Computed values

## Cs2Pa(O2)F5 (C2/c, no. 15)
r2SCAN+rVV10 results
heat of formation: -3.23 eV atom⁻¹

## TlCuS (Pnma)
r2SCAN+rVV10 results
heat of formation: -0.31 eV atom⁻¹
observed: TlCuS (phase not stated): formation enthalpy -82.1 kJ/mol, or -0.284 eV/atom (298 K, EMF)

## K2As (P42/mnm, no. 136)
HSE results
heat of formation: -0.29 eV atom⁻¹

## LiBH4 (F-43m)
r²SCAN results
heat of formation: -0.31 eV atom⁻¹
observed: LiBH4 (Pnma): formation enthalpy -184.7 kJ/mol (298 K)

## MnGaAlTe4 (I-4, no. 82)
r²SCAN results
heat of formation: -0.51 eV atom⁻¹

## Cr3Te2Se2 (C2/m, no. 12)
GGA-PBE results
heat of formation: -0.34 eV atom⁻¹

## LiNbO3-type zinc tin trioxide (R3c, no. 161)
r2SCAN+rVV10 results
heat of formation: -1.81 eV atom⁻¹

## Sc5B6C6 (P-31m, no. 162)
GGA-PBE results
heat of formation: -0.53 eV atom⁻¹

## IrCu3Al4 (P4/mmm, no. 123)
r²SCAN results
heat of formation: -0.43 eV atom⁻¹

## Ca2Rh2In (C2/c, no. 15)
r²SCAN results
heat of formation: -0.56 eV atom⁻¹

## EuGe (P21/c, no. 14)
GGA-PBE results
heat of formation: -0.65 eV atom⁻¹

## Ba4Co3O7 (I-43m, no. 217)
r2SCAN+U results
heat of formation: -2.06 eV atom⁻¹

## CuGa2I7 (P1, no. 1)
r2SCAN+rVV10 results
heat of formation: -0.48 eV atom⁻¹

## MnZrF6 (R-3)
r2SCAN+U results
heat of formation: -3.64 eV atom⁻¹

## SrCdO2 (R-3m)
r2SCANh results
heat of formation: -2.09 eV atom⁻¹

## KFeTi2O6 (Amm2, no. 38)
r²SCAN results
heat of formation: -2.74 eV atom⁻¹

## TiCuGaGe (P4/nmm, no. 129)
r2SCAN+rVV10 results
heat of formation: -0.30 eV atom⁻¹

## Li3Ta3Se4S2 (R3m, no. 160)
r²SCAN results
heat of formation: -1.23 eV atom⁻¹

## NiVO3 (P-1, no. 2)
r2SCAN+U results
heat of formation: -1.95 eV atom⁻¹

## NaSrLaH6 (P3)
r²SCAN results
heat of formation: -0.58 eV atom⁻¹

## Ba2IrO4 (I4/mmm)
r²SCAN results
heat of formation: -2.13 eV atom⁻¹

## Cu2NiSn3S8 (R-3m, no. 166)
r²SCAN results
heat of formation: -0.50 eV atom⁻¹

## dicesium disulfide (P-62m, no. 189)
r2SCAN+rVV10 results
heat of formation: -1.15 eV atom⁻¹

## Sc5MnGe3 (P63/mcm, no. 193)
r²SCAN results
heat of formation: -0.63 eV atom⁻¹